Calculations on Ti2In2N (R-3m) with GGA-PBEsol yield an E_form of -0.93 eV/atom.

With rVV10, we obtain for Hf2ZrTiSe8 (P2/m, No. 10) an E_form of -1.23 eV/atom.

Calculations on ordered Zr1.5Ti0.5B (Cm, No. 8) with GGA-PBEsol yield an E_form of -0.47 eV/atom.

Calculations on Zn2SiO4-V (Imma) with AM05 (remark: doubtful: it includes the strain energy of another functional's geometry) yield an E_form of -1.96 eV/atom. In the lab, Zn2SiO4 (R-3) shows a formation enthalpy of -1636.7 kJ/mol (298 K).

Calculations on ZrAuIn (F-43m, No. 216) with r²SCAN+SOC (remark: doubtful: it includes the strain energy of another functional's geometry) yield an E_form of -0.66 eV/atom.

With MACE-MPA-0 (machine-learned potential), we obtain for ZrPd2Al5 (I4/mmm, No. 139) an E_form of -0.70 eV/atom.

With r²SCAN, we obtain for SrCaIn2Al2TeSe7 (P1, No. 1) an E_form of -1.25 eV/atom.

Calculations on Cd3Zn2S2Te3 (R3m, No. 160) with LDA (remark: doubtful: it includes the strain energy of another functional's geometry) yield an E_form of -0.45 eV/atom.

Calculations on AuAl (Pnma, No. 62) with OFR2 (remark: doubtful: it includes the strain energy of another functional's geometry) yield an E_form of -0.41 eV/atom. When AuAl (β) is measured, the formation enthalpy is -77.4 kJ/mol.

With HSE, we obtain for ScTiSnN (P63mc, No. 186) (remark: doubtful: it includes the strain energy of another functional's geometry) an E_form of -1.23 eV/atom.

Calculations on HfPdIn (P-62m) with LDA (remark: doubtful: it includes the strain energy of another functional's geometry) yield an E_form of -0.57 eV/atom.

Calculations on Fe2S3 (R-3c) with LDA (remark: doubtful: it includes the strain energy of another functional's geometry) yield an E_form of -0.74 eV/atom.

Calculations on Zr2TiN (Immm) with vdW-DF3-opt2 (remark: doubtful: it includes the strain energy of another functional's geometry) yield an E_form of -1.05 eV/atom.

With GGA-PBEsol, we obtain for TaTiMoAl8Ni (P3m1, No. 156) an E_form of -0.27 eV/atom.

Calculations on Ti4Ru (R-3m, No. 166) with GGA-PBEsol yield an E_form of -0.33 eV/atom.

With optB86b-vdW, we obtain for Hf2NbCN2 (I4mm, No. 107) (remark: doubtful: it includes the strain energy of another functional's geometry) an E_form of -1.45 eV/atom.